An atomically thin sheet of γ-GaSe (R3m) (2L) was studied in HSE06@PBE, where its ionization potential equals 5.8 eV. When GaSe (phase not stated) is measured, the ionisation energy is 5.4 eV.
Within BLYP, CoNi4AlSi4 (Cmmm) (remark: doubtful: it includes the strain energy of another functional's geometry) is found to have an E_form of -0.1 eV/atom.
Within PBE+D3(BJ), an atomically thin sheet of CuSnO2 (P4mm) (1 monolayer) is found to have an E_vac − E_F of 5.0 eV.
Within PBEsol, a neutral Te vacancy in SnCdTe2 (R-3m) (28-atom cell, from the pure elements) is found to have an E_form of 1.8 eV.
Within PW91, the (100) Ge3Si2C surface (Imm2) (thickness t = 7.3 Å) (remark: doubtful: the average over energy may be far from the value at the Fermi level itself, and can even change the other way) is found to have a mean density of states in a window of roughly ±0.2 eV centred on E_F of 0.157 states/eV per atom.
Within PBE+D3(BJ), v(Se)^0 (site 2 of 3) in WMoSe3Te (P3m1) (cell size N_atoms = 24) is found to have an avg. 1NN radial relaxation around the defect (+ outward, − inward) of -0.078 Å and a largest displacement magnitude among host-lattice atoms of 0.096 Å.
Bi(Sn) (next to 4 Hf, 4 Ni and 2 Ti) in HfTiNi2Sn2 (Pmn21) (sublattice concentration 1/8) was studied in PET-MAD-S 1.6 (machine-learned potential), where its substitution energy equals 0.8 eV.
Within WC, the (110) cubic AlSb surface (thickness t = 19.6 Å) (remark: doubtful: it includes the strain energy of another functional's geometry) is found to have a surface energy γ of 0.6 J/m².
Within LDA, In2B2AlSb5 (C2221) (remark: doubtful: it includes the strain energy of another functional's geometry) is found to have an E_form of 0.3 eV/atom.
V(Cl)^0 in a sheet of CdCl2 (biaxial strain ε_∥ = +0.8%, cell size 36 atoms) was studied in HSEsol (remark: doubtful), where its EA equals 4.4 eV.
Li2RhPtGa4 (R-3m) was studied in PET-MAD-S 1.6 (machine-learned potential), where its Voigt–Reuss–Hill shear modulus equals 25.94 GPa, its E_VRH equals 71.55 GPa, its C11 equals 175.4 GPa, its C12 equals 73.44 GPa, its C13 equals 48.35 GPa and its C33 equals 198.0 GPa.
Within PET-OMat-S (machine-learned potential), TiAuCu2 (P4/mmm) is found to have an E_form of -0.1 eV/atom.